Calculated properties

Task: estimate the ωB97X-D3(BJ) result for the gas-phase oxidative addition Rh(EtCp) + CH3OH → RhH(CH3O)(EtCp).
Answer: ΔS‡ (298 K, 1 bar, singlet path, vs. separated reactants) -194.9 J/(mol K) and ΔE_ZPE (singlet TS minus separated reactants) -6.7 kJ/mol

Q: What does DFT-HSE06 give for silver on the titanium site in rutile titania (charge 0, spin 1/2, about D2h symmetry, nucleus: Ti with 6 O at 1.92 to 2.02 Å, 2.97 Å from the atom with the most spin, mean of 2 alike) (remark: not checked against measurements; this charge is never the stable one)?
A: The quadrupole coupling constant eQV_zz/h for titanium-47 is -23.7 MHz and the ηQ is 0.80.

Task: estimate the harmonic transition-state theory on rev-vdW-DF2 result for the reaction CH3CH2OH* → CH3CH2O* + H* on Ir(111) precovered with 2.5 Me-amd per nm² (1.61 nm² cell, Me-amd: N,N'-dimethylacetamidinate) (remark: this method missed its lab check on clean surfaces' barriers; any barrier to entering the layer is left out).
Answer: log10 of the reactive sticking probability at 300 °C, assuming no blocking by the layer -2.0

Q: What does DD-PBE0 on HSE06 geometries give for mercury on the silicon site in zinc-blende SiGe (F-43m) (an ordered alloy, charge 0, spin 1, about C3v symmetry, nucleus: Ge with 3 Si at 2.37 Å and 1 Hg at 2.49 Å, 4.23 Å from the atom with the most spin) (remark: the ground state is unsure; the isotropic part lacks core polarization)?
A: The isotropic ⁷³Ge hyperfine constant is 4.58 MHz and the uniaxial part (A∥ − A_iso)/2 of the Ge-73 hyperfine tensor is 0.42 MHz.